DFT results

crystal  space group  system  method  result
Ga4As3N  P-43m  (110) face, top layer Ga2AsN, then Ga and, on the other side, top layer Ga, then 2 As  DFT (r2SCAN)  mean surface excess energy per unit area 0.53 J/m²; tensile surface stress averaged over both faces and all in-plane directions 0.7 N/m
Ru3Co  P-6m2  (0001) face, top layer Co, then Ru and, on the other side, top layer Ru, then Ru and Ru  DFT (r2SCAN)  mean surface excess energy per unit area 2.40 J/m²; tensile surface stress averaged over both faces and all in-plane directions 1.8 N/m
NiCu4Si2S7  P1  (-111) face, top layer Si, then S and, on the other side, top layer S, then Cu and S  DFT (r2SCAN)  mean surface excess energy per unit area 0.59 J/m²; tensile surface stress averaged over both faces and all in-plane directions 0.2 N/m
ZnRh2LaSi  P4/nmm  (001) face, top layer 2 Zn, then Rh and, on the other side, top layer Rh, then La  DFT (r2SCAN)  mean surface excess energy per unit area 1.32 J/m²; tensile surface stress averaged over both faces and all in-plane directions 1.2 N/m
double perovskite IrZnLa2O6  -  (001) face, top layer La2O2, then 2 O and, on the other side, top layer 2 O, then ZnIr  DFT (r2SCAN)  mean surface excess energy per unit area 1.45 J/m²; tensile surface stress averaged over both faces and all in-plane directions 1.6 N/m
NaAu2  Fd-3m  (100) surface, ending in Na over 2 Au and, on the other side, ending in 2 Au over Na  DFT (r2SCAN)  mean surface excess energy per unit area 0.78 J/m²; tensile surface stress averaged over both faces and all in-plane directions 0.7 N/m
NbTi4C4  I4/m  (110) face, top layer TiC, then C and, on the other side, top layer Nb, then TiC  DFT (r2SCAN)  mean surface excess energy per unit area 2.83 J/m²; tensile surface stress averaged over both faces and all in-plane directions 1.4 N/m
HfCr2  Fd-3m  (111) surface, ending in Hf over Cr and, on the other side, ending in 3 Cr over Hf  DFT (r2SCAN)  mean surface excess energy per unit area 2.27 J/m²; tensile surface stress averaged over both faces and all in-plane directions 0.1 N/m
Pd25Ge9  P-3  (0001) face, top layer 3 Pd, then Ge and, on the other side, top layer 3 Pd, then 2 Pd  DFT (r2SCAN)  mean surface excess energy per unit area 1.47 J/m²; tensile surface stress averaged over both faces and all in-plane directions 2.8 N/m
Mn2Sb3Te  Pm  (101) surface, ending in half a plane of Te over Sb  DFT (r2SCAN)  mean surface excess energy per unit area 0.73 J/m²; tensile surface stress averaged over both faces and all in-plane directions 0.9 N/m
Ti2GeC MAX phase  P6_3/mmc  (10-11) face, top layer Ti, then C and, on the other side, top layer Ge, then Ti and C  DFT (r2SCAN)  mean surface excess energy per unit area 2.09 J/m²; tensile surface stress averaged over both faces and all in-plane directions 2.1 N/m
Ir19Mg10B16  I-43m  (100) face, top layer half a plane of B, then 2 B and 2 Ir and, on the other side, top layer half a plane of B, then Mg  DFT (r2SCAN)  mean surface excess energy per unit area 1.93 J/m²; tensile surface stress averaged over both faces and all in-plane directions 1.8 N/m
Cu2GaAlSe2S2  C2  (11-1) surface, ending in S over Ga and, on the other side, ending in Cu over Se  DFT (r2SCAN)  mean surface excess energy per unit area 0.48 J/m²; tensile surface stress averaged over both faces and all in-plane directions 0.2 N/m
mu-phase Fe6Ta7  -  (0001) face, top layer Ta, then Ta and Ta and, on the other side, top layer 3 Fe, then Ta  DFT (r2SCAN)  mean surface excess energy per unit area 2.81 J/m²; tensile surface stress averaged over both faces and all in-plane directions 2.1 N/m
V5Ge3  I4/mcm  (110) face, top layer 2 Ge, then 2 V and, on the other side, top layer 2 V, then Ge  DFT (r2SCAN)  mean surface excess energy per unit area 2.10 J/m²; tensile surface stress averaged over both faces and all in-plane directions 1.8 N/m
Ca11Si4O18S  I4/mmm  (101) face, top layer CaS, then Ca and, on the other side, top layer Ca, then 2 O  DFT (r2SCAN)  mean surface excess energy per unit area 1.13 J/m²; occupied surface-state level above the bulk VBM 0.51 eV; empty surface state depth below EC 0.73 eV; tensile surface stress averaged over both faces and all in-plane directions 0.1 N/m
ZnGeAsP  R3m  (10-11) face, top layer half a plane of Ge, then P and, on the other side, top layer half a plane of Ge, then As  DFT (r2SCAN)  mean surface excess energy per unit area 0.92 J/m²; tensile surface stress averaged over both faces and all in-plane directions 0.7 N/m
PtY2BaO5  P4/mbm  (100) face, top layer Y, then 2 O  DFT (r2SCAN)  mean surface excess energy per unit area 1.59 J/m²; empty surface state depth below EC 1.13 eV; tensile surface stress averaged over both faces and all in-plane directions 0.4 N/m
AsTeS2  P1  (110) face, top layer half a plane of S, then S and S and, on the other side, top layer half a plane of S, then Te  r2SCAN+rVV10  mean surface excess energy per unit area 0.27 J/m²; tensile surface stress averaged over both faces and all in-plane directions 0.1 N/m
Bi4Sr10O3  I4/mmm  (103) face, top layer Sr, then SrO and, on the other side, top layer SrO, then Sr  r2SCAN+rVV10  mean surface excess energy per unit area 0.53 J/m²; tensile surface stress averaged over both faces and all in-plane directions 0.8 N/m
Al2Co3Si  P4/mmm  (001) face, top layer Co, then Si and, on the other side, top layer Al, then Co  DFT (r2SCAN)  mean surface excess energy per unit area 2.59 J/m²; tensile surface stress averaged over both faces and all in-plane directions 1.3 N/m
Sn2CdBeAs4  I-42m  (110) face, top layer half a plane of As, then 2 Sn and, on the other side, top layer half a plane of As, then BeCdAs2  r2SCAN+rVV10  mean surface excess energy per unit area 0.98 J/m²; tensile surface stress averaged over both faces and all in-plane directions 0.8 N/m
La6As3PS2  C2/m  (001) surface, ending in As over La and S and, on the other side, ending in La over S  r2SCAN+rVV10  mean surface excess energy per unit area 1.50 J/m²; tensile surface stress averaged over both faces and all in-plane directions 0.0 N/m
La4Ni3O10  I4/mmm  (001) surface, ending in NiO2 over La and, on the other side, ending in LaO over NiO2, LaO, NiO2, La and O  DFT (r2SCAN)  mean surface excess energy per unit area 1.38 J/m²; tensile surface stress averaged over both faces and all in-plane directions 2.6 N/m
Hf4Ca4O11  Pm  (010) face, top layer Ca2O, then 2 O and, on the other side, top layer 2 O, then 2 Hf, 2 O and Ca2O2  DFT (r2SCAN)  mean surface excess energy per unit area 1.14 J/m²; occupied surface-state level above the bulk VBM 0.29 eV; tensile surface stress averaged over both faces and all in-plane directions 1.0 N/m
Sc5AsSe4  Immm  (001) face, top layer half a plane of ScSe, then ScSe and, on the other side, top layer half a plane of ScSe, then Se  DFT (r2SCAN)  mean surface excess energy per unit area 0.78 J/m²; tensile surface stress averaged over both faces and all in-plane directions 0.9 N/m
HgAg2SiS4  I-42m  (101) face, top layer half a plane of Hg, then S  DFT (r2SCAN)  mean surface excess energy per unit area 0.32 J/m²; tensile surface stress averaged over both faces and all in-plane directions -0.1 N/m
W4Mo5  I4/mmm  (100) surface, ending in 3 Mo over W2Mo and, on the other side, ending in W2Mo over W2Mo  DFT (r2SCAN)  mean surface excess energy per unit area 3.81 J/m²; tensile surface stress averaged over both faces and all in-plane directions 2.7 N/m
CeCo2Si2  I4/mmm  (001) surface, ending in Ce over Si and, on the other side, ending in Si over 2 Co  DFT (r2SCAN)  mean surface excess energy per unit area 1.61 J/m²; tensile surface stress averaged over both faces and all in-plane directions 0.7 N/m
In7S10  R32  (11-20) surface, ending in 2 S over 2 In and, on the other side, ending in S over 2 S  r2SCAN+rVV10  mean surface excess energy per unit area 0.35 J/m²; tensile surface stress averaged over both faces and all in-plane directions 0.2 N/m
Ni3Ti-type Pd3Ti  -  (10-11) face, top layer half a plane of Pd, then Pd3Ti and, on the other side, top layer half a plane of Pd, then TiPd  DFT (r2SCAN)  mean surface excess energy per unit area 2.01 J/m²; tensile surface stress averaged over both faces and all in-plane directions 1.7 N/m
Ag3Cu3P2S8  P1  (010) surface, ending in S over Cu2S and, on the other side, ending in 2 S over AgCu  DFT (r2SCAN)  mean surface excess energy per unit area 0.20 J/m²; tensile surface stress averaged over both faces and all in-plane directions 0.3 N/m